DFT results

NbFeAl (space group Cmcm) by r2SCAN -> calculated density 6.68 g/cm^3, decomposition energy (negative if stable) 6 meV/atom, cohesive energy per atom 5.20 eV/atom, D(E_F) 0.89 per eV per atom
CsLaZnTe3 (space group Cmcm) by HSE06 -> theoretical direct band gap 2.29 eV, theoretical band gap in the presence of spin-orbit coupling 2.03 eV; vs observed: band gap 2.12 eV (orthorhombic, approximate)
CuZn2InS4 (space group Pmn2_1) by r2SCAN -> theoretical bandgap 1.21 eV
pyrochlore Hg2Ni2SF6 by r2SCAN -> maximum magnetic moment on an individual atom 1.73 μB, μ_0M 0.00 T, E(lowest non-FM order) − E(FM) -23 meV per magnetic atom
BeSnP2 (space group I-42d), interstitial N by r2SCAN, against HSE06's band edges -> donor level below the CBM 0.40 eV, acceptor energy level E_A measured from the top of the valence band 1.24 eV, ionisation energy of the defect's deepest level with respect to the closer band edge 0.40 eV
La2Zr3Ge4 (space group Pnma) by r2SCAN -> maximum magnetic moment on an individual atom 0.42 μB, μ_0M 0.10 T, absolute spin polarisation at the Fermi level 3 %
PdRh2Se4 (space group Fd-3m) by HSE06 -> theoretical bandgap 0.00 eV
FeGa8(BF3)(BF4)7 (space group P1) by r2SCAN -> formation energy per atom -2.47 eV/atom